[r²SCAN+rVV10] triclinic Al2MgSe3Te (space group P1): avg. on-site spring constant k of Mg = 90 N/m, avg. on-site spring constant k of Al = 166 N/m, avg. on-site spring constant k of Te = 121 N/m, avg. on-site spring constant k of Se = 128 N/m
[r2SCAN meta-GGA] hexagonal Ge6HfMn6 (space group P6/mmm): avg. on-site spring constant k of Hf = 137 N/m, avg. on-site spring constant k of Mn = 195 N/m, avg. on-site spring constant k of Ge = 143 N/m
[r2SCAN meta-GGA] rhombohedral O13Sc2Zr5 (space group R3): avg. on-site spring constant k of Sc = 208 N/m, avg. on-site spring constant k of Zr = 331 N/m, avg. on-site spring constant k of O = 208 N/m
[r²SCAN+U] Li2Fe(SO4)2 (space group P21/c): avg. on-site spring constant k of Li = 65 N/m, avg. on-site spring constant k of Fe = 147 N/m, avg. on-site spring constant k of S = 1263 N/m, avg. on-site spring constant k of O = 371 N/m